crystal  symmetry  system  functional  remark  result
Ir(111), with a quarter layer of O in fcc hollows (2×2)  -  band of the symmetric C-H stretch of CH2 bonded to C and Ir (one mode per cell) at the reacting site after the step Pt(MeCp)Me3 → C9H15Pt* + H* (Pt(MeCp)Me3 dissociates at a C-H bond of the ring's methyl), 1.0 nm² surface cell  rev-vdW-DF2  such values missed their lab check in r2SCAN+rVV10; the product may have lower forms  harmonic wavenumber 2959 cm-1
a single Cl adatom on Ag(100)  -  -  PBEsol  the same calculation in r2SCAN+rVV10 missed its lab check on barriers  hopping diffusion barrier in the easiest direction 0.142 eV
wurtzite GaN  P63mc  Be on Ga's site next to In on Ga's site, charge 0, spin 1/2, about C1 symmetry, nucleus: N with 3 Ga at 1.94 Å, with the most spin  DD-PBE0 on HSE06 geometries  -  isotropic ¹⁴N hyperfine coupling a 27.7 MHz; axial ¹⁴N hyperfine coupling b (A∥ = a + 2b) 35.5 MHz; quadrupole coupling eQVzz/h of ¹⁴N 4.28 MHz; net spin on the atom (in its Voronoi cell) 0.766 electrons
surface decomposition of CH₃CH(CH₃)NH* to CH₃CH(CH₃)N* + H* on the Al termination of Ni₂Al₃(101̄1)  -  -  optB88-vdW//rev-vdW-DF2  not checked against measurements  reaction energy (each species adsorbed separately) -0.12 eV
α-cristobalite SiO₂(101) slab bearing 4.9 single silanols (≡Si-OH) per square nanometer of surface  -  band of the O-H stretch of weakly hydrogen-bonded OH bonded to Si (the higher in wavenumber of 2 such; 2 modes per cell) at the reacting site before the step O-H* + InMe3 → O-InMe2* + CH4, 1.6 nm² surface cell  PBEsol  not checked against measurements  infrared intensity (per cell, field normal to the surface) 3.4 km/mol
SiH₂Cl adsorbed on the I-precovered Si-terminated C54-TiSi₂(111) surface (5.9 I/nm²)  -  supercell area of 1.36 nm²  r²SCAN+rVV10//rev-vdW-DF2  the same calculation in rev-vdW-DF2 missed its lab check on clean surfaces; the layer has a lower arrangement that the search missed  formation energy (against SiH4(g), HCl(g) and H2(g)) -0.80 eV; change in adsorption energy from the clean surface (positive if weaker) 0.54 eV
Hf₀.₅Zr₀.₅O₂:Pr (6.25 cat%) in the monoclinic P21/c phase with compensating V_O on 1.56% of sites  -  stress-free, Hf₁₅Zr₁₅Pr₂O₆₃ SQS supercell, one configuration  r²SCAN+rVV10  -  mean Born effective charge of Pr 4.11 e; mean Born effective charge of Hf 5.18 e; mean Born effective charge of Zr 5.20 e; mean Born effective charge of O -2.60 e
hydroxylated m-HfO₂(1̄11) slab with 2.3 singly coordinated and 2.3 bridge-bonded OH groups per nm² of surface  -  surface O atom (bonded to 3 Hf, and to Si of the adsorbate; 1.4 Å below the adsorbate-free surface's top heavy atom) beside the adsorbed product of the step O-SiH2(NEt2)* + H2O → O-SiH2(OH)* + HNEt2 (earlier: SiH2(NEt2)2 binds at O-H and loses NEt2 as HNEt2), areal coverage of 0.76 per square nanometer  PBEsol ΔSCF on r²SCAN+rVV10 geometries  its lab check passed, but had no case like this; the product may have lower forms  core-level O 1s binding energy (from the vacuum level of the adsorbate-free surface, calibrated to one measured line) 535.81 eV; core-level O 1s binding-energy shift (relative to the substrate's own line) 0.46 eV
one Ir atom filling a single Ti vacancy 4.0 Å beneath the Al-terminated (110) facet of Al₃Ti  -  -  r²SCAN+rVV10 on rescaled rev-vdW-DF2 geometries  the same calculation in rev-vdW-DF2 missed its lab check on pure metals  substitution energy (Ir taken from solid Ir, Ti returned to solid Ti) -0.33 eV
elementary reaction MoO₂* → MoO* + O* on Si-terminated MoSi₂(112) (tetragonal phase) at a preadsorbed Si coverage of 16.9 nm⁻²  -  supercell area of 1.24 nm²  rev-vdW-DF2  this method missed its lab check on clean surfaces' barriers; the layer has a lower arrangement that the search missed; the barrier may be far too high, as the path may not begin at the reactant's lowest pose; the saddle has no imaginary mode on a rigid slab; the surface itself rearranges; counts from the reactant's rearranged layer; the clean surface was searched harder than the layer  energy of the transition state less that on the clean surface, both relative to the gas -1.04 eV
amorphous phase of In-Ga-Zn-O with 2:3:1 cation stoichiometry  -  Ga atom (bonded to 4 O; to 5 O without the defect; 3.87 Å from the defect) at an O vacancy (charge 0; the missing O was bonded to 2 In and 2 Ga; nearest metals In at 1.9 Å, Ga at 1.9 Å, Ga at 2.4 Å, In at 2.4 Å and In at 3.6 Å)  LAK on r²SCAN geometries  such values missed their lab check; a learned potential made the glass  quadrupole coupling C_Q of ⁷¹Ga 28.6 MHz
amorphous gallium zinc oxide with an atomic Ga:Zn ratio of 1:2  -  Zn atom (bonded to 5 O; 2.77 Å from the defect) at interstitial H (charge +1; as a hydroxyl; nearest metals Zn at 2.3 Å, Zn at 2.5 Å, Ga at 2.6 Å, Zn at 2.8 Å and Zn at 2.9 Å)  r2SCAN  not checked against measurements; a learned potential made the glass; without the cell's charged background, about 0.2 eV higher per unit of positive charge; with the core hole its sign may differ  initial-state Zn 1s binding-energy shift (relative to its element's mean in the defect-free film) -0.23 eV; initial-state Zn 1s binding-energy shift (relative to the same atom without the defect) 0.29 eV
amorphous phase of In-Ga-Zn-O with 10:1:1 cation stoichiometry  -  O atom (bonded to 2 In and 2 Zn; 3.11 Å from the defect) at interstitial H (charge -1; as H on metal; nearest metals In at 1.9 Å, In at 2.1 Å, Ga at 2.3 Å, Ga at 2.6 Å and In at 2.8 Å)  LAK on r²SCAN geometries  such values missed their lab check; a learned potential made the glass; usually not the lowest form at this charge; the sign means little, as η is near 1  quadrupole coupling C_Q of ¹⁷O -2.74 MHz
protolytic elimination of CH₄ from SiClI(CH₃)₂ + HI to form SiClI₂CH₃ in the gas phase  -  -  ωB97M-V//ωB97X-D3(BJ)  -  reaction enthalpy at 298 K -63.6 kJ/mol; Gibbs energy of reaction at 100 °C and 1 bar -60.3 kJ/mol; Gibbs energy of reaction at 200 °C and 1 bar -58.9 kJ/mol; Gibbs energy of reaction at 300 °C and 1 bar -57.3 kJ/mol; Gibbs energy of reaction at 400 °C and 1 bar -55.5 kJ/mol
amorphous In-Ga-Zn oxide (In:Ga:Zn = 1:3:2)  -  O atom (bonded to 1 In and 2 Ga; 3.55 Å from the defect) at interstitial H (charge +1; as a hydroxyl; nearest metals Zn at 2.2 Å, Zn at 2.4 Å, In at 2.6 Å, Zn at 2.6 Å and Ga at 2.9 Å)  r2SCAN  such values missed their lab check; a learned potential made the glass  quadrupole coupling C_Q of ¹⁷O 4.84 MHz; field-gradient asymmetry η 0.19
molybdenum  Im3̄m  Cl-Cl pair (Cl on Mo's site), 108 sites, pair separation 3.01 Å, site-to-site distance 3.15 Å, zero shared host neighbours  r2SCAN  -  displacement of Cl off the lattice site (the lower of its 2 distinct values) 0.54 Å; displacement of Cl off the lattice site (the higher of its 2 distinct values) 0.68 Å